Simulation summary

* amorphous SiO2 of low density, one Ne atom, at one cell's bottleneck, in a ring of 8 Si and 8 O atoms, centred 2.29 Å from the nearest atom of the undisturbed glass, closest contact Ne to O 2.51 Å: transition-state theory on r2SCAN+rVV10 (remark: not checked against measurements; the glass is a bond-switching model; may be far too high, as there is hardly a barrier; uncertain by an order of magnitude or more; a real film may be far more permeable) common logarithm of that cell's permeation coefficient in mol/(m s Pa) for a dilute gas at 25 °C -15.8, common logarithm of that cell's permeation coefficient in mol/(m s Pa) for a dilute gas at 200 °C -14.9, common logarithm of that cell's permeation coefficient in mol/(m s Pa) for a dilute gas at 400 °C -14.5, common logarithm of that cell's permeation coefficient in mol/(m s Pa) for a dilute gas at 900 °C -14.0
* organosilica glass (SiCOH) with Si:CH3 = 3:2 (model composition Si$_{27}$C$_{18}$O$_{45}$H$_{54}$), one HCl molecule: transition-state theory on r2SCAN on r2SCAN+rVV10 geometries (remark: not checked against measurements; the glass is a bond-switching model; may hold only below about 10^5 Pa; uncertain by an order of magnitude or more; a real film may be far more permeable; in some cells one of the path's saddles is unconfirmed, so the barrier may be too low, or a lower path may be missing, or the top is approximate, as no saddle converged, or what the saddle joins is unconfirmed) 5-cell median of log₁₀ permeability at 25 °C in the dilute limit, with permeability in mol·m/(m²·s·Pa) -19.8